Task: estimate the r2SCAN+U result for Ra2FePuO6 [Fm-3m].
Answer: energy above hull 0.0 meV/atom and density 9.38 g/cm³

Q: What does r2SCAN meta-GGA give for orthorhombic YBiSn2O7 [Imma]?
A: The electron density of states mass is 0.54 m_e, the effective density of conduction states at 300 K is 9.8e+18 per cm³, the distance to the next conduction band is 1.16 eV, the hole mass is 1.4 m_e, the hole density of states mass is 1.5 m_e and the effective density of valence states at 300 K is 4.6e+19 per cm³.

Q: What does r2SCAN meta-GGA give for tetragonal Nb4W3Cr [P4/mmm]?
A: The formation energy is 0.04 eV per atom.

Task: estimate the r2SCAN meta-GGA result for tetragonal Ba2Pt3InGa4 [P-4m2].
Answer: resistivity times mean free path along worst axis 33.2 ×10⁻¹⁶ Ω m²